Calculated properties

1. monoclinic ZrO2 in P21/c, Pd on Zr's site, charge +1, spin 1/2, about C1 symmetry, nucleus: Zr with 7 O at 2.04 to 2.30 Å, 4.78 Å from the atom with the most spin: r²SCAN on HSE06 geometries (remark: hardly checked against measurements for such a metal; a lower, rearranged state exists; the isotropic part is numerically unsure by about 3 MHz; the isotropic part lacks core polarization; in a test radical the isotropic part was over 25% off the all-electron value) isotropic ⁹¹Zr hyperfine coupling a -0.60 MHz